First-principles data

monoclinic hafnium oxide, Zr_Hf-S_O associate, charge -1, spin 1/2, on the O site with 3 Hf at a mean 2.08 Å, about C1 symmetry, nucleus: O with 3 Hf at 2.13 to 2.25 Å and 1 Zr at 2.18 Å, 2.18 Å from the atom with the most spin by r2SCAN on HSE06 geometries => quadrupole coupling eQVzz/h of ¹⁷O -0.47 MHz, net spin on the atom (in its Voronoi cell) 0.067 electrons
corundum (alumina), Zr_Al-C_Al associate, charge -1, spin 1/2, about C1 symmetry, nucleus: O with 3 Al at 1.78 to 1.92 Å and 1 Zr at 2.82 Å, 2.7 Å from the atom with the most spin by r2SCAN on HSE06 geometries (remark: this charge is never the stable one) => quadrupole coupling eQVzz/h of ¹⁷O 2.43 MHz, net spin on the atom (in its Voronoi cell) 0.008 electrons
HZO (HfZrO4) (Pc, monoclinic), Si_Hf-N_O associate, polar orthorhombic phase, Hf and Zr in alternate (001) planes, charge 0, spin 1/2, on the O site with 2 Hf and 1 Zr at a mean 2.11 Å, about C1 symmetry, nucleus: O with 2 Zr at 2.01 to 2.15 Å and 1 Hf at 2.17 Å, 2.91 Å from the atom with the most spin by HSE06 hybrid DFT (remark: this charge is never the stable one; the sign means little, as η is near 1) => quadrupole coupling eQVzz/h of ¹⁷O 1.72 MHz, field-gradient asymmetry η 0.96